Formula & Symmetry & Case & Functional & Result \\
\hline
V2Mo3H & I-4m2 & (114) surface & r2SCAN meta-GGA & specific surface energy 2.92 J/m2 \\
Cs2CuNbTe4 & Pbcm & - & r2SCAN meta-GGA & magnetic moment per atom 0.00 Bohr magnetons per atom \\
In7Tl6NaS14 & R-3 & temperature: 600, bands: hse06, carriers: electrons, doping: 19 & strained cells' stresses (r²SCAN) & longitudinal modulus M passed to AMSET 88 GPa \\
CrAlBeSe4 & Imma & - & r2SCAN meta-GGA & volume per atom 19.4 Å³/atom \\